Task: estimate the harmonic transition-state theory on rev-vdW-DF2 result for the reaction RuCp2* → Ru(cyclo[CCHCHCHCH])(Cp)* + H* on Ru(0001) precovered with 3.8 NH per nm² (lateral cell area: 1.59 nm²) (remark: this method missed its lab check on clean surfaces' barriers; may be too fast, as any rise to the separated fragments isn't counted).
Answer: log10 of the forward rate constant in s⁻¹ (200 °C) 10.4, log10 of the forward rate constant in s⁻¹ (300 °C) 10.8 and log10 of the forward rate constant in s⁻¹ (400 °C) 11.1

Q: What does harmonic transition-state theory on r2SCAN+rVV10//rev-vdW-DF2 give for the reaction CH2CCH* → CHCCH* + H* on Mo(110) (remark: the same calculation in rev-vdW-DF2 missed its lab check on barriers)?
A: The log10 of the forward rate constant in s⁻¹ (200 °C) is 7.4, the log10 of the forward rate constant in s⁻¹ (300 °C) is 8.4, the log10 of the forward rate constant in s⁻¹ (400 °C) is 9.1 and the log10 of the backward rate constant in s⁻¹ (300 °C, per site at unit coverages) is 3.7.

Task: estimate the harmonic transition-state theory on r2SCAN+rVV10//rev-vdW-DF2 result for the reaction Rh(CH2CHCH2)* + O* → Rh(CH2CHCH)* + OH* on the Rh(111) surface (remark: the same calculation in rev-vdW-DF2 missed its lab check on barriers; the slab's lower magnetic state isn't used).
Answer: log10 of the forward rate constant in s⁻¹ (200 °C, per site at unit coverages) -0.7, log10 of the forward rate constant in s⁻¹ (300 °C, per site at unit coverages) 1.6, log10 of the forward rate constant in s⁻¹ (400 °C, per site at unit coverages) 3.2 and log10 of the backward rate constant in s⁻¹ (300 °C, per site at unit coverages) 1.1

Q: What does harmonic transition-state theory on RPBE//rev-vdW-DF2 give for the elementary step SiH2Br2* → SiHBr2* + H* on Si-terminated MoSi2(10-11) (hexagonal phase) (remark: the saddle is mainly another motion than the bond's breaking; further bonds break past the saddle; the reactant is unbound in this method, so this means little)?
A: The log10 of the forward rate constant in s⁻¹ (200 °C) is 8.6, the log10 of the forward rate constant in s⁻¹ (300 °C) is 9.2 and the log10 of the forward rate constant in s⁻¹ (400 °C) is 9.6.

Q: What does harmonic transition-state theory on optB88-vdW//rev-vdW-DF2 give for the reaction CH* → C* + H* on Si-terminated C54-TiSi2(111) (remark: the same calculation in rev-vdW-DF2 missed its lab check on barriers)?
A: The log10 of the forward rate constant in s⁻¹ (200 °C) is 2.4, the log10 of the forward rate constant in s⁻¹ (300 °C) is 4.3 and the log10 of the forward rate constant in s⁻¹ (400 °C) is 5.6.

Task: estimate the harmonic transition-state theory on rev-vdW-DF2 result for the reaction IrF6* → IrF5* + F* on Ir(111) precovered with 7.8 Si per nm² (1.03 nm² cell) (remark: this method missed its lab check on clean surfaces' barriers; the surface itself rearranges; an adsorbed state may be short-lived; it may split as it lands; may be too fast, as any rise to the separated fragments isn't counted; further bonds break past the saddle).
Answer: log10 of the forward rate constant in s⁻¹ (200 °C) 12.5, log10 of the forward rate constant in s⁻¹ (300 °C) 12.5 and log10 of the forward rate constant in s⁻¹ (400 °C) 12.6